DFT results

Na3Cd2FeO6 (C2/m) was studied in r²SCAN+U, where its electron density of states mass equals 3.9 m_e, its effective density of conduction states at 300 K equals 1.9e+20 per cm³, its distance to the next conduction band of its spin equals 0.13 eV, its hole mass equals 5.1 m_e, its hole density of states mass equals 8.5 m_e and its effective density of valence states at 300 K equals 6.2e+20 per cm³. Within r2SCAN meta-GGA, V15MoFe4 (P4/mmm) is found to have an electrons per atom (filled shells, V 3d) of 4.0, a band centre from the Fermi level (filled shells, V 3d) of -1.54 eV, an electrons per atom (filled shells, Mo 4d) of 5.5, a band centre from the Fermi level (filled shells, Mo 4d) of -2.30 eV, an electrons per atom (filled shells, Fe 3d) of 6.8 and a band centre from the Fermi level (filled shells, Fe 3d) of -2.37 eV. Tl2AuAsS4 (P21/m) was studied in r²SCAN+rVV10, where its computed band gap equals 1.04 eV. Within r2SCAN meta-GGA, Sc6Mg2C (Fm-3m) is found to have a magnetisation of 0.034 T and a spin polarisation at Fermi level of -42 %. Within r²SCAN+rVV10, Pb(NH3)2Br2 (C2/m) is found to have a density of 3.65 g/cm³. SnAs2Te4 (Cmcm) was studied in r²SCAN+rVV10, where its formation energy equals -0.03 eV per atom. CaPd2Ga (R-3m) was studied in r2SCAN meta-GGA, where its plasma frequency equals 6.71 eV, its rms Fermi velocity equals 9.02 ×10⁵ m/s, its resistivity times mean free path equals 10.1 ×10⁻¹⁶ Ω m², its lowest plasma frequency equals 4.78 eV, its highest plasma frequency equals 7.50 eV and its resistivity times mean free path along best axis equals 8.20 ×10⁻¹⁶ Ω m². Within r2SCAN meta-GGA, Na2PuTiSe4 (P2/m) is found to have a field gradient Vzz (Ti) of -2.74 ×10²¹ V/m², a field gradient's asymmetry (Ti) of 0.70, a quadrupole coupling size (Ti) of 16.4 MHz and a highest NQR line (Ti) of 3.32 MHz. Ni2RuIr (Cm) was studied in r2SCAN meta-GGA, where its absorption of a small sphere in water (400 to 700 nm) equals 7.5 μm²/μm³ and its absorption of a small sphere in water (700 to 1350 nm) equals 1.8 μm²/μm³. SbO2F (Pnna) was studied in r2SCAN meta-GGA, where its mean Bader charge (Sb) equals 3.06 e, its mean Bader charge (O) equals -1.16 e and its mean Bader charge (F) equals -0.74 e. CuTa2S4 (P3m1) was studied in r²SCAN+rVV10, where its mean Bader charge (Cu) equals 0.53 e, its mean Bader charge (Ta) equals 1.72 e and its mean Bader charge (S) equals -1.00 e. Sc3CrAl3Ge2 (P-62m) was studied in r2SCAN meta-GGA, where its states at the Fermi level per eV per atom of its element (Sc 3d) equals 0.40, its states at the Fermi level per eV per atom of its element (Cr 3d) equals 0.49, its states at the Fermi level per eV per atom of its element (Al 3p) equals 0.12, its states at the Fermi level per eV per atom of its element (Ge 4s) equals 0.013 and its states at the Fermi level per eV per atom of its element (Ge 4p) equals 0.096.